Crystal, System, Theory, Remark, Result
"Si(100)-(2×1), with one Cl on each dimer atom", "etch step (*Ge)2(*GeCl)SiCl + Cl2(g) → (*Ge)(*GeCl)SiCl2 + *GeCl (Cl2 breaking the Si-Ge back bond; Ge in place of three of the site's Si neighbours), 1.18 nm² cell", r²SCAN+rVV10, -, new Si-Cl bond length in the product 2.07 Å; new Ge-Cl bond length in the product 2.25 Å
amorphous In-Zn mixed oxide with a molar In-to-Zn ratio of 1:1, "O atom (bonded to 1 In and 2 Zn; 2.02 Å from the defect) at interstitial H (charge -1; as a hydroxyl; nearest metals Zn at 2.4 Å, Zn at 2.5 Å, Zn at 2.6 Å, Zn at 2.8 Å and In at 3.3 Å)", r²SCAN, "such values missed their lab check; a learned potential made the glass; it may ionize in a larger cell; metals trap two of the electrons, and in HSE06 such forms are almost never as stable as charge +1", electric quadrupole coupling constant C_Q of the O-17 nucleus 4.01 MHz; quadrupolar asymmetry 0.44